Computed values

At the GGA-PBEsol level, GeSi₁₁ (space group P3m1) shows a lattice parameter a of 3.855 angstrom, a c of 18.88 angstrom, a crystal density of 2.608 g cm⁻³ and an average nearest-neighbor distance ⟨d_NN⟩ of 2.354 angstrom.

According to GGA-PBEsol, C₃NbTaTi (space group P-3m1) (external pressure of 8 GPa) has a change in cell volume of -2.445 %.

According to r²SCAN, hexagonal-diamond Ge (ε_biax = +0.75% in the (0001) plane) has a computed band gap of 0.00 eV.

At the SevenNet-l3i5+D3(BJ) (machine-learned potential) level, ordered In₀.₇₅Ga₀.₂₅Te₀.₅Se₀.₅ (space group P3m1) (uniaxially strained by +0.8% along [11-20]) shows an average volume per atom of 31.5 Å³/atom.

At the PBE+U level, BO₅SrV (space group P3₁21) shows an average volume per atom of 13.3 Å³/atom.

According to r2SCAN+D3(BJ), B₃GaN₄ (space group Imm2) (external pressure of 3 GPa) has a lattice parameter a of 2.635 angstrom, a lattice parameter b of 12.49 angstrom, a c of 4.729 angstrom, a crystal density of 3.376 g cm⁻³, an average nearest-neighbor distance ⟨d_NN⟩ of 1.497 angstrom and a ⟨d⟩ from the Ga site to its 3 NNs of 1.699 angstrom.

According to DFT-LDA, PbSe₂Zn (space group R-3m) has an average volume per atom of 26.0 Å³/atom.

At the rev-vdW-DF2 level, TaW6Mo (space group R-3m) shows an electronic density of states near the Fermi level (within about 0.2 eV) of 0.400 states/eV per atom.

In the lab, unstrained Cl4K2Pd (P4/mmm) shows a highest zone-centre phonon of 336 cm⁻¹ (vibrational spectroscopy). According to r²SCAN, Cl₄K₂Pd (space group P4/mmm) (ε_biax = +0.75% in the (001) plane) (remark: without LO-TO splitting) has a maximum zone-center phonon frequency (no LO-TO splitting) of 321 cm-1.

According to GGA-PBEsol, CoGeMgO₄ (space group Imma) has an electron effective mass m* of 0.51 m_e.

According to SCAN, CoPtNiAl3 (space group Amm2) has an electronic density of states near the Fermi level (within about 0.2 eV) of 0.228 states/eV per atom, a spin polarization P close to the Fermi level of 10.38 % and a highest spin magnetic moment among all atomic sites of 1.318 Bohr magnetons.

At the GGA-PBE level, KLaO₆SrTe (space group F-43m) (using the AgSrLaTeO₆ cell parameters) shows an average nearest-neighbor distance ⟨d_NN⟩ of 2.155 angstrom and a ⟨d⟩ from the K site to its 6 NNs of 2.278 angstrom.

According to PET-OMat-S (machine-learned potential), CoCuIn₂ (space group P-6m2) (external pressure of 9 GPa) has an average volume per atom of 15.8 Å³/atom.

At the GGA-PBEsol level, GeIr₃Si₂Ti₃ (space group P-6) shows an average volume per atom of 14.5 Å³/atom.

At the PET-OMAD-S (machine-learned potential) level, LiMgPt₆ (space group P4/mmm) (remark: without LO-TO splitting) shows a maximum zone-center phonon frequency (no LO-TO splitting) of 360 cm-1.

At the GGA-PBE level, ordered Ta₀.₂₅Nb₀.₇₅As₀.₅P₀.₅ (space group Cm) (uniaxially strained by +0.8% along [100]) shows a lattice parameter a of 12.18 angstrom, a lattice parameter b of 3.374 angstrom, a c of 6.848 angstrom, a crystal density of 8.268 g cm⁻³, an average nearest-neighbor distance ⟨d_NN⟩ of 2.565 angstrom and a d_min(Nb–first shell) of 2.540 angstrom.